Computed values

Q: What does r2SCAN give for a (110)-oriented surface of LiBi₃O₄At₂ (Amm2) (7.9 Å thick)?
A: The γ_surf is 0.46 J m-2.

Q: What does HSE06 give for a (010)-oriented surface of potassium lithium thorium sulfide K₂Li₂ThS₄ (C2/m) (8.2 Å thick)?
A: The γ_surf is 0.72 J m-2.

Task: estimate the r²SCAN+SOC result for a (100)-oriented surface of Pd₈CuIn₂ intermetallic (C2/m) (20.0 Å thick) (remark: doubtful: it includes the strain energy of another functional's geometry).
Answer: γ_surf 1.44 J m-2

Q: What does r2SCAN give for a (10-10)-oriented surface of ytterbium gold indium germanide Yb₃AuIn₃Ge₂ (P-62m) (18.9 Å thick)?
A: The γ_surf is 0.87 J m-2.

Task: estimate the PET-MAD-S 1.6 (machine-learned potential) result for the (100) surface of KPbF2Br (Cmcm) (8.9 Å film).
Answer: γ_surf 0.35 J m-2

Task: estimate the HSE06 result for a (10-11)-oriented surface of MgIn₆Sn₂ intermetallic (P-3m1) (8.2 Å thick) (remark: doubtful: it includes the strain energy of another functional's geometry).
Answer: γ_surf 0.35 J m-2

Task: estimate the HSE06 result for a (11-20)-oriented surface of CaAu₂AgAl₂ intermetallic (P-3m1) (8.9 Å thick) (remark: doubtful: it includes the strain energy of another functional's geometry).
Answer: γ_surf 1.02 J m-2

Q: What does HSEsol give for the (10-11) surface of Pd2Ni2Zn3 (R-3m) (7.0 Å film) (remark: doubtful: it includes the strain energy of another functional's geometry)?
A: The γ_surf is 1.76 J m-2.

Q: What does PBEsol give for a (11-20)-oriented surface of Ru₂Ni₃Cu₂ intermetallic (R-3m) (6.5 Å thick)?
A: The γ_surf is 2.48 J m-2.

Task: estimate the PET-MAD-S 1.6 (machine-learned potential) result for the (100) surface of Ir8Pd (I4/mmm) (8.1 Å film).
Answer: γ_surf 2.96 J m-2

Q: What does MEAM (force field) give for a (010)-oriented surface of CrCo₅ intermetallic (Amm2) (6.1 Å thick)?
A: The γ_surf is 2.01 J m-2.

Q: What does PBEsol give for the (010) surface of Nb3Ru (Immm) (9.0 Å film)?
A: The γ_surf is 2.54 J m-2.

Task: estimate the HISS result for a (11-20)-oriented surface of Ti₄AlC₂S (P-6m2) (4.7 Å thick) (remark: doubtful: it includes the strain energy of another functional's geometry).
Answer: γ_surf 2.61 J m-2

Q: What does PBEsol give for a (11-20)-oriented surface of KGeO₆I (P312) (5.0 Å thick)?
A: The γ_surf is 0.78 J m-2.

Q: What does rev-vdW-DF2 give for the (10-11) surface of Ir3Sn4 (R-3m) (7.1 Å film) (remark: doubtful: it includes the strain energy of another functional's geometry)?
A: The γ_surf is 1.06 J m-2.

Q: What does HSE12s give for a (010)-oriented surface of yttrium silicide Y₃Si (Pnma) (13.6 Å thick) (remark: doubtful: it includes the strain energy of another functional's geometry)?
A: The γ_surf is 1.14 J m-2.

Q: What does r2SCAN give for the (11-20) surface of InBiSe2 (R3m) (4.2 Å film)?
A: The γ_surf is 0.23 J m-2.

Q: What does r2SCAN give for a (001)-oriented surface of Cr₂Rh₅ intermetallic (C2/c) (6.7 Å thick) (remark: doubtful)?
A: The γ_surf is 2.13 J m-2.

Task: estimate the HSE06 result for the (110) surface of Hf3Zr2N4 (C2/m) (12.1 Å film) (remark: doubtful: it includes the strain energy of another functional's geometry).
Answer: γ_surf 2.63 J m-2

Task: estimate the HSE06 result for a (11-20)-oriented surface of magnesium yttrium copper phosphide MgYCuP₂ (P3m1) (12.0 Å thick).
Answer: γ_surf 1.10 J m-2

Q: What does N12 give for a (010)-oriented surface of CsRbHOCl (Cm) (8.6 Å thick) (remark: doubtful: it includes the strain energy of another functional's geometry)?
A: The γ_surf is 0.13 J m-2.

Task: estimate the PBEsol result for the (001) surface of Sc2FeAl4Ge2 (I4/mmm) (9.4 Å film).
Answer: γ_surf 0.94 J m-2

Q: What does HSE06 give for a (001)-oriented surface of thallium nickel oxide TlNiO₃ (Pnma) (7.8 Å thick) (remark: doubtful: it includes the strain energy of another functional's geometry)?
A: The γ_surf is 0.82 J m-2.

Q: What does r2SCAN give for the (110) surface of IrRh (Pmmn) (6.6 Å film)?
A: The γ_surf is 2.41 J m-2.